r2SCAN run on V3Ga2N (P4132), (110) surface finished: surface energy γ = 1.9 J/m²